First-principles data

Task: estimate the PBEsol on HSE06 geometries result for the C_O–Si_Zr complex in baddeleyite (O₂Zr) (charge -1, spin 1/2, on the O site with 4 Zr at a mean 2.21 Å, about C1 symmetry, nucleus: Zr with 6 O at 2.03 to 2.35 Å and 1 C at 2.35 Å, 2.35 Å from the atom with the most spin) (remark: this charge is never the stable one).
Answer: quadrupole coupling eQVzz/h of ⁹¹Zr -34.0 MHz and net spin on the atom (in its Voronoi cell) 0.027 electrons